First-principles data

compound & system & theory & top of the slab's occupied states referenced to vacuum before the step [eV] & vacuum-referenced LUMO level of the slab prior to the reaction [eV] & energy of the slab's highest occupied state with respect to vacuum after reaction and desorption of any gaseous byproduct [eV] & E_LUMO of the reacted slab vs. vacuum (any gas-phase product removed) [eV] \\
\hline
hydroxylated α-cristobalite SiO₂(101) (single silanols, 4.9 OH/nm²) & reaction O-SiHCl2* + OH → O-SiCl2* + H2O (hydrogen abstraction by a radical; following O-H* + SiHCl3 → O-SiHCl2* + HCl; the grafted Si is bonded to one O of the surface), 1.63 nm² supercell & r2SCAN+rVV10 & -8.08 & -1.37 & -6.35 & -3.76 \\